formula & space group & case & theory & remark & result \\
\hline
HfPtPd2 & P4/mmm & Cu substituting for Pd, 6.25% Cu & r2SCAN & - & lattice parameter a 3.956 Å; c lattice constant 4.047 Å; average of the 12 shortest interatomic distances from the doping site 2.800 Å; volume change per atom -0.248 % \\
(100) Rb$_2$TiCl$_4$Br$_2$ surface & #139 & 7.1 Å thick film & HISS & - & computed energy gap 3.86 eV \\
Mn$_2$Fe$_4$Co & #160 & - & PBEsol & doubtful & electronic DOS in a window of about ±0.2 eV centered on the Fermi energy 1.521 states/eV per atom; spin polarisation near the Fermi level -5.32 %; maximum local spin moment 1.362 μB \\
(101) CaLaCo$_4$P$_4$ surface & #123 & 3.5 Å thick film & r2SCAN & - & average nearest-neighbor distance 2.289 Å; slab thickness d between the centres of the outermost atoms 3.832 Å; shortest nearest-neighbor distance 2.108 Å \\